Formula, Symmetry, Functional, Calculated E_gap [eV]
orthorhombic MgCa5P4, #31, r2SCAN+rVV10, 1.76
tetragonal Zr2SiAsPo2, #115, r2SCAN+rVV10, 0.00